a-SiBCN containing 8 at.% H (Si28B24N54C8H10 cell), reaction B-C + CH3OH → B-OCH3 + H-C of one molecule with one B-C bond, at one 1.65 Å bond picked for a low transition state, with the attacked B bonded to 2 N and 1 C, and the leaving C to 3 B and 1 Si at angles of 103°, 113° and 117° to the bond, with the molecule beside it, before it reacts by r2SCAN+rVV10 (remark: the glass is a bond-switching model) -> B–C distance (attacked atom to leaving atom) 1.71 Å, internuclear distance r between the attacked boron and the oxygen of the attacking molecule 1.74 Å, distance d(O–H) between the molecule's O and the H being transferred 0.98 Å, leaving C–transferred H separation 2.84 Å